First-principles data

CH3NC(CH3)NCH2 adsorbed on Ru(0001); detailed balance with unit sticking on r2SCAN+rVV10//rev-vdW-DF2 (remark: the same calculation in rev-vdW-DF2 missed its lab check on binding energies); log10 of the rate constant for desorption in s⁻¹ at 200 °C: -20.4; log10 of the rate constant for desorption in s⁻¹ at 300 °C: -13.5; log10 of the rate constant for desorption in s⁻¹ at 400 °C: -8.8
Mo(cyclo[CCHCHCHCH]) adsorbed on Si-terminated Mo3Si(110); optB88-vdW//rev-vdW-DF2 (remark: the same calculation in rev-vdW-DF2 missed its lab check); formation energy relative to Mo(s), CH4(g) and H2(g): 4.90 eV
wurtzite ZnO (11-20) slab model (space group P63mc, 10 cation layers, no substrate), ε_xx = ε_yy = -2%, clean slab; PBEsol on r2SCAN+rVV10 geometries (remark: not checked against measurements); surface formation energy (mean of both faces, relative to the equally strained crystal): 1.11 J m-2; energy relative to the bulk wurtzite (P63mc) phase without strain: 205.7 meV per cation; energy of the equally strained crystal that it was cut from relative to the bulk wurtzite (P63mc) phase without strain: 12.2 meV per cation; absolute vacuum-level difference between the two surfaces: 0.01 eV
non-crystalline InGaZnO4, Ga atom (bonded to 5 O; to 4 O without the defect; 2.44 Å from the defect) at interstitial H (charge -1; as a hydroxyl; nearest metals Zn at 2.4 Å, Ga at 2.4 Å, Zn at 2.7 Å, In at 3.1 Å and In at 3.3 Å); HSE06 on r2SCAN geometries (remark: such values missed their lab check; a learned potential made the glass; metals trap two of the electrons, and in HSE06 such forms are almost never as stable as charge +1; includes a lasting rearrangement of the glass); ⁷¹Ga quadrupole coupling C_Q (eQV_zz/h): -23.7 MHz
cluster of 4 Mo atoms on α-cristobalite SiO2(101) terminated by 2.4 OSi(CH3)3 and 2.4 OH groups per square nanometer, minimum-energy configuration found, non-reacted with the surface; HSE06+D3(BJ)//r2SCAN+rVV10 (remark: the same calculation in r2SCAN+rVV10 missed its lab check; may include a change of the surface itself; an atom lies within the surface; rests on an intact structure that is metastable against reacting with the surface); binding energy per atom relative to free atoms (positive = bound): 2.30 eV; energy required to break up into separate 2- and 2-atom clusters on the surface: 2.14 eV
monoclinic (P21/c) ZrO2 with Ga on 3.12% of cation sites and F on 1.56% of anion sites, relaxed lattice parameters and positions (zero stress), one Zr31GaO63F SQS, no configurational averaging; r2SCAN+rVV10 (remark: not checked against measurements); minimum pseudocubic lattice parameter: 5.130 Å; median of the three pseudocubic lattice parameters: 5.213 Å; longest pseudocubic lattice parameter: 5.308 Å
tetragonal (P42/nmc) ZrO2:Sc with Sc at a cation-site fraction of 12.5% and compensating V_O at an O-site fraction of 3.12%, relaxed lattice parameters and positions (zero stress), one Zr28Sc4O62 SQS, no configurational averaging; r2SCAN+rVV10 (remark: this method missed its lab check); orientationally averaged static dielectric constant, clamped cell: 38.4; lowest principal static dielectric constant at constant strain: 21.1; middle eigenvalue of the static dielectric tensor at fixed strain: 44.7; highest principal static relative permittivity at constant strain: 49.5
chlorine adatom on amorphous Al2O3 with a surface OH density of 7.2 per nm², at an adsorbate coverage of 0.90 per square nanometre; ωB97M-V//r2SCAN+rVV10 (remark: not checked against measurements; one small patch, and a learned potential made the glass; the surface is metastable, as it has a lower form; a bond of the surface opens); E_ad (negative values indicate attraction to the surface): -0.83 eV; adsorption energy with respect to 1/2 Cl2(g): 0.42 eV
the aqueous cleavage of the Hf-O bond of Hf(OH)3-OAl(OH)2(H2O) (a cluster model of doped or mixed HfO2) by HF2⁻, 3 further explicit waters, etchant at 1 mol/L, a path on which the metal first binds the new group; B3LYP-D4/C-PCM (remark: this method missed its lab check; the metal has fewer neighbors than in many solids, so may react far more easily than its film; the metal may hold too few waters; ωB97M-V's barriers on metals are below measured ones; forms with a further bridge, which can be much lower, were left out); increase in Gibbs energy at 25 °C across the pair of points setting the barrier in ωB97M-V: 46.8 kJ/mol
polar orthorhombic Hf0.5Zr0.5O2 (space group Pca2_1) with 12.5% of the cations replaced by Al and 12.5% by Ta, at zero stress, one Hf12Zr12Al4Ta4O64 SQS realization, spatially uniform switching, roles of polar and spacer layers exchanged; r2SCAN+rVV10 (remark: not checked against measurements); barrier height for polarization switching: 21.2 meV per formula unit; E_reversed − E_initial (dopants fixed in place): 7.2 meV per formula unit; half the switched polarization along c: 36.8 μC/cm²
the gas-phase dissociative electron attachment e⁻ + CoCl2(OH2) → CoCl2⁻ + H2O; ωB97M-V//ωB97X-D3(BJ) (remark: not checked against measurements); 0 K thermochemical threshold energy: -1.84 eV
(0001)-oriented wurtzite-type GaN between Re(0001) electrodes at zero bias, 8 cation planes thick, hcp Re strained to fit the film, abrupt single-domain model, planes counted from the interface that the polarization points away from; r2SCAN+rVV10 (remark: not checked against measurements); average Bader charge of the cations in cation plane 7: 1.61 e; average Bader charge of the cations in cation plane 8: 1.25 e
the gas-phase reaction HfPh(NMe2)3 → Hf(NMe2)3 + Ph; a collision-limit estimate on CCSD(T)//PBE0-D3(BJ) (remark: not checked against measurements); log₁₀ of the upper-bound high-pressure-limit rate coefficient in s⁻¹ at 200 °C: -23.1; log₁₀ of the upper-bound high-pressure-limit rate coefficient in s⁻¹ at 300 °C: -15.7; log₁₀ of the upper-bound high-pressure-limit rate coefficient in s⁻¹ at 400 °C: -10.5
α-PbO2-type polymorph of TiO2 with 2 substitutional B (Ti site) and 1 O vacancy per 12 TiO2 units, lowest-energy config. found, stress σ = 0, s.g. P1; r2SCAN+rVV10 (remark: not checked against measurements; the α-PbO2-type cell's phonons weren't tested); average distance from Ti to its bonded neighbors: 1.922 Å; CN_eff(Ti): 5.2; average distance from B to its bonded neighbors: 1.386 Å; CN_eff(B): 3
sinoite (disilicon dinitride oxide), point defect Cu(Si), charge +1, spin 2, about C1 symmetry, nucleus: Si with 1 O at 1.61 Å and 3 N at 1.71 to 1.74 Å, 3.15 Å from the atom with the most spin, mean of 2 alike; HSE06 (remark: the isotropic part lacks core polarization); eigenvalue of A(²⁹Si) closest to zero: 7.09 MHz; middle principal silicon-29 HFC value by magnitude: 7.65 MHz; largest-magnitude principal component of A(²⁹Si): 8.04 MHz
hydroxylated monoclinic HfO2(-111) surface (2.3 terminal OH/nm², 2.3 bridging OH/nm²), Ru atom (bonded to 10 C) of intact adsorbed (2,4-dimethylpentadienyl)(ethylcyclopentadienyl)ruthenium, surface concentration Γ = 0.76 nm⁻²; r2SCAN+rVV10; d_min(Ru–C): 2.15 Å; largest bond length d(Ru–C): 2.26 Å; Δz above the uppermost heavy atom of the adsorbate-free surface: 2.9 Å
isolated system of one neutral oxygen atom and one neutral gold atom, lowest state identified, atoms colliding head-on, vs. initial relative kinetic energy; scalar-relativistic PBE0 (remark: not checked against measurements); r_min(E = 1 eV): 1.496 Å; r_min(E = 3 eV): 1.429 Å; r_min(E = 10 eV): 1.298 Å; r_min(E = 30 eV): 1.127 Å; r_min(E = 100 eV): 0.904 Å; r_min(E = 300 eV): 0.697 Å
Cu(111) surface carrying 4.6 adsorbed hydrogen atoms per nm², with no termination before adsorption, reaction H(g) → H(surface), 0.66 nm^2 surface supercell; r2SCAN+rVV10 (remark: this method missed its lab check); cumulative average reaction energy up to this coverage, starting from zero: -2.70 eV
gas-phase dissociative electron attachment e⁻ + CHF2CHF → CHF=CHF + F⁻, parent molecule: 1,2,2-trifluoroethyl radical; ωB97M-V//ωB97X-D3(BJ) (remark: not checked against measurements); 0 K thermochemical threshold energy: -0.92 eV
single Li atom on freestanding 1H-MoS2 monolayer with two adjacent S vacancies in the top S layer; rev-vdW-DF2 on r2SCAN+rVV10 geometries (remark: not checked against measurements); top-to-bottom penetration barrier (E_b) from the as-landed adsorbed state: 4.56 eV; through-layer migration barrier for an atom landing on the lower face, relative to its landing site: 4.55 eV
three-step thermal ALD of NiSi2 with Ni(CO)4, SiH4 and H2 pulses, in that order, on Si-terminated NiSi2(111), doses: 10 Pa for 2 s then 100 Pa for 10 s then 100 Pa for 10 s, with 5 s purges; a mean-field microkinetic model on r2SCAN+rVV10//rev-vdW-DF2 (worse than guessing on published processes) (remark: this model missed its lab check; growth from the precursor alone may be false; the model has no sink for the precursor's carbon, so any that stays limits growth; saturation is unsure, as dense layers rebuild the surface; no growth of NiSi2, with solid SiO2 favoured; that may be false, as this functional puts deposition too far uphill); net GPC (Ni, 100 °C): 0.00 atoms/nm²; net GPC (Si, 100 °C): 0.00 atoms/nm²
IrAl (CsCl prototype), Σ3 (111)[1-10] symmetric tilt grain boundary, Ru on Ir site, Γ = 1/0.62 atoms/nm²; r2SCAN (remark: not checked against measurements); energy change on moving the solute from a substitutional site in bulk IrAl to the most stable segregation site: 0.64 eV
Cu2O (Pn-3m), In on Cu's site; HSE06 (remark: a further charge may be stable); upper limit of the stable charge-state range: 1 e; lowest stable charge state q: 0.00 e
HCl on clean Rh(111), molecular adsorption, coverage 1.01 nm⁻²; rev-vdW-DF2 (remark: at best metastable, as a reacted form is lower in r2SCAN+rVV10); shortest adsorbate–surface Cl–Rh distance: 2.55 Å
clean Mo(110) surface, surface Mo atom (bonded to 10 Mo, and to Al of the adsorbate; level with the adsorbate-free surface's top heavy atom) beside reacted AlMe2Cl (split into C2H6Al (on Mo) and Cl (on Mo)), surface concentration Γ = 0.89 nm⁻²; PBEsol ΔSCF on r2SCAN+rVV10 geometries (remark: its lab check passed, but had no case like this; other products may be lower); binding energy E_b of the molybdenum 3d5/2 level with respect to the Fermi energy after calibration to one experimental line: 227.61 eV; binding energy offset of the molybdenum 3d5/2 photoemission peak from the substrate's own peak: -0.29 eV
a free-standing (001) film of 8 cation layers cut from non-polar orthorhombic (Pbcn) ZrO2, indexed on a 5.0 × 5.6 × 5.2 Å cell, bare; r2SCAN+rVV10 (remark: not checked against measurements; the Pbcn crystal isn't quite a minimum; the film left that phase as it relaxed, and what it became depends on the search); effective coordination number (ECN) in cation layer 1 from the surface, top and bottom averaged: 4.9; effective coordination number (ECN) in cation layer 2 from the surface, top and bottom averaged: 6.4; effective coordination number (ECN) in cation layer 3 from the surface, top and bottom averaged: 6.4; effective coordination number (ECN) in cation layer 4 from the surface, top and bottom averaged: 6.4
W vacancy in a stack of amorphous SiO2 between W(110) electrodes with 1.8 more O per nm², at interface 1 in the electrode's terminating plane, bound to 2 O + 8 W, defect density 8.8×10¹³ per cm²; PBEsol (remark: one site in one model; not checked against measurements); formation energy at the electrode's Fermi level (against bcc W): 1.38 eV
SiO2 layer on the (110) surface of silicon, O atom (bonded to 2 Si at 1.62 Å with an angle of 121°; 5.1 Å into the amorphous SiO2 from the interface) in a stack; r2SCAN ΔSCF on HSE06 geometries (remark: atoms' shifts narrowly missed their lab check; one small model of the interface); O 1s core-level shift with respect to the mean binding energy in the a-SiO2 interior: -0.07 eV
gaseous ZnCl2(SMe2)⁻, doublet, anion of: dichloro(dimethyl sulfide)zinc; ωB97X-D3(BJ); ZPE: 2.167 eV
(111) surface of cubic bixbyite Y2O3, initially clean, following adsorption of 3.1 HCl nm⁻², reaction HCl(g) → HCl(surface, split or whole), 1.94 nm^2 surface supercell; RPBE//r2SCAN+rVV10 (remark: not checked against measurements; a rebuilt layer, which a real surface needn't reach); cumulative average reaction energy up to this coverage, starting from zero: -2.02 eV; average ΔE of reaction over the coverage range from 1.5 per nm² to the present coverage: -1.44 eV
gas-phase ion-pair formation e⁻ + Ni(CO)3(NMe3) → Ni(CO)3⁻ + NMe3⁺ + e⁻; r2SCAN-D4//ωB97X-D3(BJ) (remark: not checked against measurements); 0 K thermochemical threshold energy: 6.94 eV
clean GaAs(001)(2×4)-β2, reaction GaCl3(g) → GaCl2* + Cl* (dissociative adsorption) at the two atoms of one dimer (bare As and bare As), top-layer dimer, 2.55 nm² cell; RPBE//r2SCAN+rVV10 (remark: r2SCAN+rVV10 missed its lab check on barriers); transition-state energy relative to the adsorbed state: 2.04 eV; ΔE_TS with reactants at infinite separation as reference: 1.36 eV; reverse activation barrier E_a(rev): 1.12 eV